First-principles data

When Al on Ti's site (2.0 Å into the amorphous Al2O3 from the electrode's outer plane; nearest its centre are Al at 0.0 Å, O at 1.8 Å and O at 1.8 Å) in a stack of TiN(001)/amorphous Al2O3/TiN(001) with an excess of 5.2 O atoms nm⁻² is calculated with PBEsol on r2SCAN geometries (remark: atoms' shifts narrowly missed their lab check; one small model of the interface; the stack has a lower, rebuilt form; includes a wider rearrangement of the stack; atoms move off their sites), the initial-state Al 2p binding-energy shift caused by the defect (one atom 3.4 Å from the defect's centre) is 0.93 eV, the initial-state Al 2p binding-energy shift caused by the defect (one atom 3.5 Å from the defect's centre) is 0.73 eV, the initial-state O 1s binding-energy shift caused by the defect (one atom 3.5 Å from the defect's centre) is 0.49 eV and the initial-state Ti 2p binding-energy shift caused by the defect (one atom 3.5 Å from the defect's centre) is -0.01 eV. We ran PBEsol on HSE06 geometries on an O vacancy (charge +2; 4.8 Å into the amorphous Al2O3 from the interface at the Ga face (0001) of GaN; nearest its centre are Al at 2.0 Å, O at 2.5 Å and O at 2.6 Å) in a stack of Al2O3-covered GaN(0001) (remark: atoms' shifts narrowly missed their lab check; one small model of the interface; the glass has partly ordered; includes a wider rearrangement of the stack) and found that its initial-state Al 2p binding-energy shift caused by the defect (one atom 2.0 Å from the defect's centre) is 1.73 eV, its initial-state O 1s binding-energy shift caused by the defect (one atom 2.5 Å from the defect's centre) is 0.53 eV, its initial-state O 1s binding-energy shift caused by the defect (one atom 2.6 Å from the defect's centre) is 1.29 eV, its initial-state O 1s binding-energy shift caused by the defect (one atom 2.8 Å from the defect's centre, the lower in value of 2 sorts there) is 0.66 eV, its initial-state O 1s binding-energy shift caused by the defect (one atom 2.8 Å from the defect's centre, the higher in value of 2 sorts there) is 0.94 eV and its initial-state Al 2p binding-energy shift caused by the defect (mean over 2 atoms 2.9 Å from the defect's centre) is 0.26 eV.